formula; case; functional; remark; result
amorphous SiO2 film surface with an areal OH density of 4.1/nm²; "reaction [C5H15N2Si]* + Ru(tmm)(CO)3 → [C5H15N2Si]Ru(tmm)(CO)2* + CO (Ru(tmm)(CO)3 = tricarbonyl(trimethylenemethane)ruthenium) at a full inhibitor layer of tris(dimethylamino)(methyl)silane (bound by SiMe(NMe2)3 + H* → SiC5H15N2* + C2H7N; 1.4 per nm²), 1.45 nm² cell, gas at 10 Pa"; transition-state theory on ωB97M-V//r²SCAN+rVV10; "not checked against measurements; an unconfirmed saddle; one patch of a glass that a learned potential made; the slab has a lower form; with estimated vibrations"; "log10(r_net / s⁻¹) per site at 150 °C, competing reactions neglected -16.9; log10(r_net / s⁻¹) per site at 250 °C, competing reactions neglected -14.0; log10(r_net / s⁻¹) per site at 350 °C, competing reactions neglected -12.0"
pristine Ru(0001); "reaction [C4H11O3P]* + Ru(PhEt)(Et-chd) → [C4H11O3P]Ru(PhEt)* + Et-chd (Ru(PhEt)(Et-chd) = (1-ethyl-1,4-cyclohexadiene)(ethylbenzene)ruthenium) at a full inhibitor layer of butylphosphonic acid (bound by BuPO3H2 → PC4H10O3* + ½ H2; 5.7 per nm²), 1.57 nm² cell, gas at 10 Pa"; transition-state theory on rev-vdW-DF2//r²SCAN+rVV10; "not checked against measurements; crowded by its periodic images; from a constrained structure, not a true saddle; its electronic state is in doubt; the final products' energy is unknown; the reference layer relaxed to a lower form; with estimated vibrations"; "log10(r_net / s⁻¹) per site at 150 °C, competing reactions neglected -76.9; log10(r_net / s⁻¹) per site at 250 °C, competing reactions neglected -62.3; log10(r_net / s⁻¹) per site at 350 °C, competing reactions neglected -52.3"
amorphous WO3 with an OH density of 4.1 nm⁻², as a model of native W oxide; "reaction Ru(C6H6)(chd) → C12H13Ru* + H* (by C-H scission; Ru(C6H6)(chd) = (benzene)(1,3-cyclohexadiene)ruthenium), 1.46 nm² cell, gas at 10 Pa"; transition-state theory on optB88-vdW//r²SCAN+rVV10; "r2SCAN+rVV10 missed its lab check on sticking probabilities; a lower path may exist; one patch of a glass that a learned potential made; the product can fall back, so it assumes a further step that takes 1 s; with estimated vibrations"; "log10(r_net / s⁻¹) per site at 150 °C, competing reactions neglected -15.4; log10(r_net / s⁻¹) per site at 250 °C, competing reactions neglected -15.4; log10(r_net / s⁻¹) per site at 350 °C, competing reactions neglected -15.4; log10(r_net / s⁻¹) per site at 450 °C, competing reactions neglected -15.4"
pristine W(110); "reaction Zr(NMe2)4 → C8H23N4Zr* + H* (by C-H scission; Zr(NMe2)4 = tetrakis(dimethylamido)zirconium) at a full inhibitor layer of (dimethylamino)trimethylsilane (bound by SiMe3(NMe2) → SiC5H14N* + ½ H2; 2.0 per nm²), 1.48 nm² cell, gas at 10 Pa"; transition-state theory on optB88-vdW//r²SCAN+rVV10; "not checked against measurements; a product has no bond to the surface, and might desorb; an unconfirmed saddle; assumes that the H is carried off; the inhibitors move aside, over an unknown barrier; with estimated vibrations"; "log10(r_net / s⁻¹) per site at 150 °C, competing reactions neglected -6.7; log10(r_net / s⁻¹) per site at 250 °C, competing reactions neglected -6.9; log10(r_net / s⁻¹) per site at 350 °C, competing reactions neglected -6.9"
OH-terminated wz-CoO(0001), 5.7 bridge-bonded OH per nm², a model for cobalt's native oxide; "reaction [C5H7O2]* + MoCl5 → Cl* + [C5H7O2]MoCl4* at a full inhibitor layer of acetylacetone (enol) (bound by Hacac + OH* → C5H7O2* + H2O; 2.8 per nm²), 1.40 nm² cell, gas at 10 Pa"; transition-state theory on optB88-vdW//r²SCAN+rVV10; "not checked against measurements; from a constrained structure, not a true saddle; its electronic state is in doubt; the product can fall back, so it assumes a further step that takes 1 s; this method nearly closes the oxide's gap; with estimated vibrations"; "log10(r_net / s⁻¹) per site at 250 °C, competing reactions neglected -13.1; log10(r_net / s⁻¹) per site at 400 °C, competing reactions neglected -10.1; log10(r_net / s⁻¹) per site at 550 °C, competing reactions neglected -8.2"
pristine Cu(111); "reaction Hf(NMe2)4 → C8H23HfN4* + H* (by C-H scission; Hf(NMe2)4 = tetrakis(dimethylamido)hafnium) at a full inhibitor layer of CF3COOH (bound by CF3COOH → C2O2F3* + ½ H2; 6.1 per nm²), 1.48 nm² cell, gas at 10 Pa"; transition-state theory on r²SCAN+rVV10; "not checked against measurements; a higher saddle may lie on the way; a product has no bond to the surface, and might desorb; a surface atom is drawn up, over an unknown barrier; an unconfirmed saddle; the adsorbed precursor is ionized, so this holds only at about one per cell; the inhibitors move aside, over an unknown barrier; with estimated vibrations"; "log10(r_net / s⁻¹) per site at 150 °C, competing reactions neglected -33.0; log10(r_net / s⁻¹) per site at 250 °C, competing reactions neglected -27.7; log10(r_net / s⁻¹) per site at 350 °C, competing reactions neglected -24.1"
bare NiSi(010) surface, indexed in Pnma with b as the shortest axis; reaction RuO4 → RuO3* + O*, 1.13 nm² cell, gas at 10 Pa; transition-state theory on optB88-vdW//r²SCAN+rVV10; "r2SCAN+rVV10 missed its lab check on sticking probabilities; a higher saddle may lie on the way; a structure isn't fully relaxed; other bonds change too; the adsorbed molecule has a nearly broken bond; the slab has a lower form"; "log10(r_net / s⁻¹) per site at 150 °C, competing reactions neglected 4.3; log10(r_net / s⁻¹) per site at 250 °C, competing reactions neglected 4.3; log10(r_net / s⁻¹) per site at 350 °C, competing reactions neglected 4.2; log10(r_net / s⁻¹) per site at 450 °C, competing reactions neglected 4.2"
pristine Mo(110); "reaction Mo(CO)6 → Mo(CO)6* (between the inhibitors) at a full inhibitor layer of butylamine (bound by BuNH2 → C4H10N* + ½ H2; 5.9 per nm²), less one molecule per cell,, 1.54 nm² cell, gas at 10 Pa"; transition-state theory on rev-vdW-DF2//r²SCAN+rVV10; "not checked against measurements; from a constrained structure, not a true saddle; its electronic state is in doubt; the top may be a constrained point on the way into the layer; with estimated vibrations"; "log10(r_net / s⁻¹) per site at 150 °C, competing reactions neglected -19.6; log10(r_net / s⁻¹) per site at 250 °C, competing reactions neglected -16.5; log10(r_net / s⁻¹) per site at 350 °C, competing reactions neglected -14.3"
amorphous Al2O3 film surface with an areal OH density of 7.2/nm²; "reaction O-H* + MoO2Cl2 → O-MoO2Cl* + HCl at a full inhibitor layer of ethanol (bound by EtOH + OH* → C2H5O* + H2O; 5.4 per nm²), less one molecule per cell,, 1.11 nm² cell, gas at 10 Pa"; transition-state theory on r²SCAN+rVV10; "not checked against measurements; one patch of a glass that a learned potential made; the slab has a lower form; with estimated vibrations"; "log10(r_net / s⁻¹) per site at 250 °C, competing reactions neglected 2.9; log10(r_net / s⁻¹) per site at 400 °C, competing reactions neglected 2.0; log10(r_net / s⁻¹) per site at 550 °C, competing reactions neglected 1.4"
amorphous Ta2O5 film surface with an areal OH density of 4.7/nm²; "reaction HfCp(OMe)3 → HfC8H14O3(H)* (in which the surface's O-H bond parts, with what it took from the surface in brackets; HfCp(OMe)3 = (cyclopentadienyl)trimethoxohafnium), 1.27 nm² cell, gas at 10 Pa"; transition-state theory on r²SCAN+rVV10; "this method missed its lab check on sticking probabilities; from a constrained structure, not a true saddle; includes a rearrangement of the surface; one patch of a glass that a learned potential made; the product can fall back, so it assumes a further step that takes 1 s; the slab has a lower form; with estimated vibrations"; "log10(r_net / s⁻¹) per site at 150 °C, competing reactions neglected 0.8; log10(r_net / s⁻¹) per site at 250 °C, competing reactions neglected 0.8; log10(r_net / s⁻¹) per site at 350 °C, competing reactions neglected -1.6; log10(r_net / s⁻¹) per site at 450 °C, competing reactions neglected -4.1"
F/NH-terminated amorphous Si3N4 (4.3 F nm⁻², 4.3 NH nm⁻²); reaction MoCl5 → MoCl4* + Cl* (opening one of the surface's Si-N bonds), 1.16 nm² cell, gas at 10 Pa; transition-state theory on optB88-vdW//r²SCAN+rVV10; "r2SCAN+rVV10 missed its lab check on sticking probabilities; its edge-sharing tetrahedra may be unusually reactive; one patch of a glass that a learned potential made; the product can fall back, so it assumes a further step that takes 1 s; the slab has a lower form; with estimated vibrations"; "log10(r_net / s⁻¹) per site at 150 °C, competing reactions neglected -2.1; log10(r_net / s⁻¹) per site at 250 °C, competing reactions neglected -4.3; log10(r_net / s⁻¹) per site at 350 °C, competing reactions neglected -5.8; log10(r_net / s⁻¹) per site at 450 °C, competing reactions neglected -6.9"
amorphous HfO2 film surface with an areal OH density of 6.7/nm²; "reaction Hf(NMe2)4 → HfC8H24N4(H)* (in which the surface's O-H bond parts, with what it took from the surface in brackets; Hf(NMe2)4 = tetrakis(dimethylamido)hafnium) at a full inhibitor layer of hexamethyldisilazane (bound by SiMe3(NHSiMe3) + H* → SiC3H9* + SiC3H11N; 2.5 per nm²), less one molecule per cell,, 1.19 nm² cell, gas at 10 Pa"; transition-state theory on rev-vdW-DF2//r²SCAN+rVV10; "not checked against measurements; a product has no bond to the surface, and might desorb; one patch of a glass that a learned potential made; the product can fall back, so it assumes a further step that takes 1 s; with estimated vibrations"; "log10(r_net / s⁻¹) per site at 150 °C, competing reactions neglected -13.1; log10(r_net / s⁻¹) per site at 250 °C, competing reactions neglected -14.6; log10(r_net / s⁻¹) per site at 350 °C, competing reactions neglected -15.6"